First-principles data

PBEsol predicts that the v_Pd× defect in CaPdAlSi2 [I-4m2, No. 119] (45-atom supercell, referenced to the pure elements) has an E_form of 2.49 eV.
HSE06 predicts that the Al_Cu× defect in Ni3CuAl4 [Im-3m, No. 229] (32-atom supercell, referenced to the pure elements) (remark: doubtful: it includes the strain energy of another functional's geometry) has an E_form of 1.03 eV.